First-principles data

| Crystal | Symmetry | Functional | Magnetic moment [μB per atom] |
|---|---|---|---|
| Tl2CoGaF7 | Imma | r²SCAN | 0.00 |
| Fe5Co2In12 | P-1, no. 2 | GGA-PBE | 0.69 |